DFT results

[DFT-PBEsol] HfZrC₂(11-20) surface (R-3m), 4.9 Å film: WF = 3.60 eV
[DFT-r2SCAN] Ru, (0001) thin film, about 9 Å thick, with Pd for the outermost Ru: WF = 5.06 eV
[DFT-PBE] ZrMoN₂(11-20) surface (P-6m2), 4.5 Å film: WF = 3.48 eV
[DFT-PBE] Au₃In, (100) thin film, about 7 Å thick, with Cd for the outermost Au: WF = 4.05 eV